Simulation summary

Ga2HfTaN5 [No. 33] | r2SCAN | density 9.10 g/cm³ | decomposition energy ΔEd (compound minus competing phases) 155 meV/atom | cohesive energy 5.88 eV/atom
NaSnN [P63mc] | r2SCAN | density 4.95 g/cm³ | decomposition energy ΔEd (compound minus competing phases) 5 meV/atom | cohesive energy 3.22 eV/atom
SrNb2O5 [No. 65] | r2SCAN+rVV10 | density 5.96 g/cm³ | decomposition energy ΔEd (compound minus competing phases) 19 meV/atom | cohesive energy 6.77 eV/atom | density of states at the Fermi level 0.20 per eV per atom
beta-Ca2SiO4 [P21/c] | r2SCAN | density 3.33 g/cm³ | decomposition energy ΔEd (compound minus competing phases) 14 meV/atom | cohesive energy 6.20 eV/atom [expt.: density = 3.338 g/cm³ (larnite, β, 298 K, X-ray diffraction)]
ScTaO3S [No. 2] | r2SCAN+rVV10 | density 6.29 g/cm³ | decomposition energy ΔEd (compound minus competing phases) 98 meV/atom | cohesive energy 6.97 eV/atom
AlGe2N3 [No. 29] | r2SCAN | density 4.70 g/cm³ | decomposition energy ΔEd (compound minus competing phases) 83 meV/atom | cohesive energy 4.84 eV/atom
V5Mn2Zn3 [No. 47] | r2SCAN | density 6.78 g/cm³ | decomposition energy ΔEd (compound minus competing phases) 38 meV/atom | cohesive energy 3.53 eV/atom | density of states at the Fermi level 0.63 per eV per atom
MgRh3Sb4 [No. 164], spin-unpolarized | r2SCAN+rVV10 | density 8.37 g/cm³ | cohesive energy 4.28 eV/atom | density of states at the Fermi level 0.498 per eV per atom
Mo3B [Cmcm] | r2SCAN | density 9.53 g/cm³ | decomposition energy ΔEd (compound minus competing phases) 19 meV/atom | cohesive energy 6.01 eV/atom | density of states at the Fermi level 0.47 per eV per atom
HfMoRu [No. 99] | r2SCAN | density 12.63 g/cm³ | cohesive energy 6.59 eV/atom | density of states at the Fermi level 0.298 per eV per atom
Mn3FeGe3 [Pmma] | r2SCAN | density 7.08 g/cm³ | decomposition energy ΔEd (compound minus competing phases) 84 meV/atom | cohesive energy 3.79 eV/atom | density of states at the Fermi level 0.45 per eV per atom
TiSbSe3 [No. 62] | r2SCAN+rVV10 | density 5.52 g/cm³ | cohesive energy 4.00 eV/atom | density of states at the Fermi level 0.116 per eV per atom
Sr2AlIrS5 [No. 14] | r2SCAN | density 4.26 g/cm³ | decomposition energy ΔEd (compound minus competing phases) 80 meV/atom | cohesive energy 4.77 eV/atom
NiNb2N3 [P-62m] | r2SCAN | density 7.35 g/cm³ | cohesive energy 6.19 eV/atom | density of states at the Fermi level 0.345 per eV per atom
Cu3ZrO5 [P2/c] | r2SCAN | density 6.00 g/cm³ | decomposition energy ΔEd (compound minus competing phases) 82 meV/atom | cohesive energy 5.19 eV/atom
sodium orthostannate [No. 114] | r2SCAN | density 3.69 g/cm³ | decomposition energy ΔEd (compound minus competing phases) 60 meV/atom | cohesive energy 3.78 eV/atom
LaNi2NO5 [P-1] | r2SCAN+U | density 5.27 g/cm³ | decomposition energy ΔEd (compound minus competing phases) 74 meV/atom | density of states at the Fermi level 0.08 per eV per atom
FeRhO2(SO4) [No. 2] | r2SCAN+U+rVV10 | density 4.80 g/cm³ | decomposition energy ΔEd (compound minus competing phases) 124 meV/atom
AlTiNS2 [P3m1] | r2SCAN+rVV10 | density 3.10 g/cm³ | decomposition energy ΔEd (compound minus competing phases) 204 meV/atom | cohesive energy 5.30 eV/atom
GdCu3O3 [No. 13] | r2SCAN | density 6.77 g/cm³ | decomposition energy ΔEd (compound minus competing phases) 53 meV/atom | cohesive energy 5.07 eV/atom
SrZnNiO3 [No. 11] | r2SCAN+U | density 5.85 g/cm³ | decomposition energy ΔEd (compound minus competing phases) 70 meV/atom
AgGeBr3 [No. 1] | r2SCAN+rVV10 | density 4.96 g/cm³ | decomposition energy ΔEd (compound minus competing phases) 19 meV/atom | cohesive energy 2.83 eV/atom
Na4Li7Cu3SnTe9 [No. 20] | HSEsol | density 4.60 g/cm³ | decomposition energy ΔEd (compound minus competing phases) 56 meV/atom
Sr3MgAs2F4 [No. 160] | r2SCAN+rVV10 | density 4.31 g/cm³ | decomposition energy ΔEd (compound minus competing phases) 145 meV/atom | cohesive energy 4.59 eV/atom | density of states at the Fermi level 0.16 per eV per atom
BiIn3Te6 [No. 11] | r2SCAN | density 5.76 g/cm³ | decomposition energy ΔEd (compound minus competing phases) 16 meV/atom | cohesive energy 2.70 eV/atom
LiV2O4 [Fd-3m] | PBEsol | density 4.27 g/cm³ | decomposition energy ΔEd (compound minus competing phases) 8 meV/atom | density of states at the Fermi level 0.16 per eV per atom
Ag2IrGa [No. 129] | r2SCAN | density 12.43 g/cm³ | decomposition energy ΔEd (compound minus competing phases) 143 meV/atom | cohesive energy 4.00 eV/atom | density of states at the Fermi level 0.26 per eV per atom
Th2FeC2 [No. 139] | r2SCAN | density 10.02 g/cm³ | decomposition energy ΔEd (compound minus competing phases) -39 meV/atom | cohesive energy 6.72 eV/atom | density of states at the Fermi level 0.26 per eV per atom
K2ZnH2O [No. 63] | r2SCAN | density 2.44 g/cm³ | decomposition energy ΔEd (compound minus competing phases) 56 meV/atom | cohesive energy 2.56 eV/atom
Na2Li4Ti4Te9 [No. 156] | r2SCAN | density 4.90 g/cm³ | decomposition energy ΔEd (compound minus competing phases) 52 meV/atom | cohesive energy 3.47 eV/atom | density of states at the Fermi level 0.32 per eV per atom
Ca3Ga3As4 [No. 10] | r2SCAN | density 4.38 g/cm³ | decomposition energy ΔEd (compound minus competing phases) 21 meV/atom | cohesive energy 3.56 eV/atom
Sr2FeGaAsO3 [No. 129] | PBEsol | density 5.99 g/cm³ | decomposition energy ΔEd (compound minus competing phases) 4 meV/atom | density of states at the Fermi level 0.07 per eV per atom